Computed values

[RPBE] Te substituting for Cu at the Σ9 (221)[1-10] symmetric tilt grain boundary in fcc Cu, one Te atom per 0.39 nm² of boundary, pulled along its normal at 0 K with the lateral lattice held, 80-site bicrystal 5.1 Å across at its narrowest with boundaries 12 Å apart, strain counted from the clean bicrystal's length, tension positive: normal stress at 0% elongation = -4.9 GPa, normal stress at 3% elongation = 0.0 GPa, normal stress at 6% elongation = 3.9 GPa, normal stress at 9% elongation = 6.7 GPa, normal stress at 12% elongation = 7.7 GPa, normal stress at 12.75% elongation = 6.2 GPa
[GGA-PBEsol] a perfect crystal of WC-type TaN, pulled normal to (0001) at 0 K with the lateral lattice held and no shear, in its smallest cell, which allows no slip, tension positive: normal stress at 0% elongation = 0.2 GPa, normal stress at 3% elongation = 23.6 GPa, normal stress at 6% elongation = 43.0 GPa, normal stress at 9% elongation = 59.2 GPa, normal stress at 12% elongation = 72.7 GPa, normal stress at 15% elongation = 83.9 GPa
[GGA-PBEsol] the (112)[1-10] symmetric tilt grain boundary in C11b WSi2, pulled along its normal at 0 K with the lateral lattice held, 42-site bicrystal 4.5 Å across at its narrowest with boundaries 14 Å apart, 450 eV cutoff, strain counted from the clean bicrystal's length, tension positive: normal stress at 0% elongation = 0.4 GPa, normal stress at 3% elongation = 11.6 GPa, normal stress at 6% elongation = 19.6 GPa, normal stress at 9% elongation = 24.3 GPa, normal stress at 12% elongation = 26.7 GPa, normal stress at 13.5% elongation = 27.3 GPa
[RPBE] Sn substituting for Au at the Σ7 (321)[-111] symmetric tilt grain boundary in fcc Au, one Sn atom per 0.32 nm² of boundary, pulled along its normal at 0 K with the lateral lattice held, 44-site bicrystal 5.1 Å across at its narrowest with boundaries 12 Å apart, strain counted from the clean bicrystal's length, tension positive (remark: not fully relaxed): normal stress at 12% elongation = 3.8 GPa, normal stress at 15% elongation = 3.5 GPa, normal stress at 18% elongation = 3.8 GPa
[RPBE] perfect crystal of hcp Ru, pulled normal to (11-21) at 0 K with the lateral lattice held and no shear, in its smallest cell, which allows no slip, tension positive: normal stress at 30% elongation = 36.8 GPa